Computed values

MgNiF$_5$ [P2$_1$/c, no. 14], temperature: 600 K by r²SCAN+U -> κ$_{ph}$ ∥ a 2.1 W/m-K, κ$_L$,b 2.5 W/m-K, κ$_L$,c 1.7 W/m-K
Sc2InIrO8 [Cmmm], at 300 K by r2SCAN -> 3rd-order/2nd-order force ratio in percent for thermal displacements with classical statistics 16, percentage share of four-phonon interactions in the scattering of heat-conducting phonons 7, 100 × κ$_C$/(κ$_P$ + κ$_C$) 3
Y$_2$Se$_2$S [Cmcm, no. 63] by HSE06 + SOC -> undoped electrical conductivity over relaxation time along the a axis at 600 K 1.4e-05 ×10¹⁸ per Ω m s, undoped electrical conductivity over relaxation time along the a axis at 900 K 0.0016 ×10¹⁸ per Ω m s, intrinsic electrical conductivity in the b direction divided by the relaxation time at 600 K 1.1e-05 ×10¹⁸ per Ω m s, intrinsic electrical conductivity in the b direction divided by the relaxation time at 900 K 0.0012 ×10¹⁸ per Ω m s, conductivity-to-relaxation-time ratio (undoped, c direction, 600 K) 1.8e-05 ×10¹⁸ per Ω m s, conductivity-to-relaxation-time ratio (undoped, c direction, 900 K) 0.0019 ×10¹⁸ per Ω m s
CuCd2InS4 [I-42m] by r2SCAN -> Cu–S nearest-neighbor distance 2.32 Å, In–S nearest-neighbor distance 2.49 Å, Cd–S nearest-neighbor distance 2.54 Å
ilmenite-type MgSnO3 [R-3], at 600 K by r2SCAN -> lattice thermal conductivity κ$_L$ of an individual 100 nm crystallite along the a axis 4.4 W/m-K, lattice contribution to the thermal conductivity along b within one grain of size 100 nm 4.4 W/m-K, lattice contribution to the thermal conductivity along c within one grain of size 100 nm 3.8 W/m-K
NiGa2CrO6 [C2/c] by r²SCAN+U -> rms displacement of Cr along the a axis at 298 K 0.062 Å, rms vibrational amplitude of Cr in the b direction at 298 K 0.058 Å, root-mean-square displacement of chromium along the c axis at 298 K 0.055 Å, rms displacement of O along the a axis at 298 K 0.079 Å, rms vibrational amplitude of O in the b direction at 298 K 0.074 Å, root-mean-square displacement of oxygen along the c axis at 298 K 0.071 Å
YBiO$_4$ [I4$_1$/a, no. 88], electrons by r²SCAN + SOC -> S (300 K, doping 1e+18 cm⁻³) -373 μV/K, S (300 K, doping 1e+19 cm⁻³) -186 μV/K, S (300 K, doping 1e+20 cm⁻³) -58 μV/K
NaLaMgTeO6 [P21/m], electrons by HSE06 + SOC -> S (900 K, doping 1e+18 cm⁻³) -547 μV/K, S (900 K, doping 1e+19 cm⁻³) -350 μV/K, S (900 K, doping 1e+20 cm⁻³) -166 μV/K
Sc3NiSi3 [C2/m] by r2SCAN (remark: without LO-TO splitting) -> ω$_{max}$(Γ) 391 1/cm
V3PN [Cmcm] by r2SCAN -> mean phonon frequency ⟨ω⟩ for V atoms 238 1/cm, mean phonon frequency ⟨ω⟩ for P atoms 353 1/cm, mean phonon frequency ⟨ω⟩ for N atoms 541 1/cm
GdInO$_3$ (gadolinium indate) [P6$_3$cm, no. 185] by PBEsol -> max. thickness-shear k² 0.0 %, largest effective e$_{31}$ of a substrate-clamped film 0.08 C/m², (e$_{31}$,f²/ε)_max 0.1 GPa
ZnPtTeO$_6$ [P$\bar{3}$1c, no. 163] by r2SCAN -> frequency of the strongest IR mode 532 1/cm, intensity of the strongest IR band 3046 km/mol, total infrared absorption intensity 4957 km/mol, largest ω$_{LO}$ among the polar modes 688 1/cm